DFT-r2SCAN run on a-InGaZnO4 (low density, 5.24 g/cc), O atom (bonded to 3 In and 1 Zn; 3.64 Å from the defect) at an O vacancy with one H 2.8 Å away (charge -1; as H on metal; the missing O was bonded to 2 Ga and 2 Zn; the metals nearest to the vacant site are Ga at 1.5 Å, Ga at 1.6 Å, Zn at 2.5 Å, Zn at 2.8 Å and Ga at 3.6 Å) (remark: not checked against measurements; a learned potential made the glass; metals trap two of the electrons, and in HSE06 such forms are almost never as stable as charge +1; without the cell's charged background, about 0.2 eV higher per unit of positive charge; with the core hole its sign may differ) finished: initial-state contribution to the O 1s binding energy shift from the average over O atoms in the defect-free film = 0.16 eV, O 1s BE shift (initial state only, same atom, defective minus pristine) = -0.07 eV
DFT-r2SCAN run on a-In-Ga-O (cation ratio In:Ga = 1:5), O atom (bonded to 1 In and 2 Ga; 2.96 Å from the defect) at an O vacancy with two H 3.9 and 4.1 Å away (charge 0; as two H on metals; the missing O was bonded to 3 Ga; the metals nearest to the vacant site are Ga at 2.1 Å, Ga at 2.1 Å, Ga at 2.8 Å, Ga at 2.9 Å and Ga at 2.9 Å) (remark: not checked against measurements; a learned potential made the glass; includes a lasting rearrangement of the glass; with the core hole its sign may differ) finished: initial-state contribution to the O 1s binding energy shift from the average over O atoms in the defect-free film = -0.48 eV, O 1s BE shift (initial state only, same atom, defective minus pristine) = 0.05 eV